Compound; Space group; Case; Method; Remark; Total spin moment per cell [μB]; Largest on-site spin moment [μB]
hexagonal AlGaIn2O6; P-6m2; neutral Vac_In, 40-atom simulation cell; r2SCAN meta-GGA; -; 3; 0.368
rhombohedral In4S2SeTe; R3m; Sb_Te, 1 out of 4; PBE+D3(BJ); doubtful: the moment doesn't fit the electron count, so bands are partly filled on this k-mesh; 0.557; 0.117
AlBNP; P-6m2; Si substituting for Al, 11.1% Si; PBE+D3(BJ); doubtful: the moment doesn't fit the electron count, so bands are partly filled on this k-mesh; 0.535; 0.011
Ruddlesden-Popper O4Sr2Ti; I4/mmm; Bi_Ti, 1 out of 5; DFT (PBE); -; 1; 0.367